TiTaRe₂Mo₂ [#44], 1/1 superlattice by r2SCAN meta-GGA → mean bond length at the Mo site for 6-fold coordination 2.592 angstrom